According to HSE06 + spin-orbit coupling, p-type transport in AgCoS2 in R-3m, rhombohedral has a maximum power factor divided by relaxation time at 300 K with a Seebeck coefficient magnitude of at least 100 μV/K of 7.1 ×10¹⁰ W/(m K² s).
At the HSE06 + spin-orbit coupling level, CB electrons in ordered InSe0.25S0.75 in Pmn21, orthorhombic shows a maximum power factor divided by relaxation time at 900 K with a Seebeck coefficient magnitude of at least 100 μV/K of 17 ×10¹⁰ W/(m K² s).
According to HSE06 + spin-orbit coupling, p-type transport in BiInSe3 in Cmc21, orthorhombic has a maximum PF/τ at 300 K of 15 ×10¹⁰ W/(m K² s), a maximum PF/τ at 600 K of 33 ×10¹⁰ W/(m K² s) and a maximum PF/τ at 900 K of 44 ×10¹⁰ W/(m K² s).
At the r2SCAN + spin-orbit coupling level, p-type transport in Sr3Si2As4 in C2/c, monoclinic (remark: The undoped crystal's own electrons and holes change the coefficient by 10 μV/K or more up to 10¹⁸ per cm³ at 900 K, and the second set's often at heavier doping and lower temperature too. Those values hang on the gap, and on giving electrons and holes the same relaxation time. r2SCAN usually makes a gap too narrow. HSE06 gives these bands a gap of 1.47 eV) shows a maximum PF/τ at 300 K of 12 ×10¹⁰ W/(m K² s), a maximum PF/τ at 600 K of 21 ×10¹⁰ W/(m K² s) and a maximum PF/τ at 900 K of 25 ×10¹⁰ W/(m K² s).